According to transition-state theory on ωB97M-V//r2SCAN+rVV10, the reaction O-H* + Hf(MeCp)2Me2 → O-Hf(MeCp)2Me* + CH4 (Hf(MeCp)2Me2 = dimethylbis(methylcyclopentadienyl)hafnium) on model SiOCH: methylated a-SiO₂, 2.8 Si-CH₃ nm⁻², 1.4 OH nm⁻² (in-plane cell area 1.45 nm², pressure of the gas 10 Pa) (remark: r2SCAN+rVV10 missed its lab check on sticking probabilities; one patch of a glass that a learned potential made; the slab may have a lower form) has an Arrhenius Ea of the reaction from the adsorbed state at 250 °C of 0.42 eV, a log10[k(250 °C)/s⁻¹] for the adsorbed precursor state reacting of 7.2, a log10(k_rev/s⁻¹) at 250 °C of -13.0 and a log10 γ (γ = reaction probability per collision) at 250 °C of -3.1.